Simulation summary

Within LDA (VWN), Ti3Mn2Fe [P4/mmm] (-3% biaxial strain in the (001) plane) is found to have an electronic DOS in a window of about ±0.2 eV centered on the Fermi energy of 0.850 states/eV per atom and a largest atomic spin magnetic moment of 0.000 μ_B.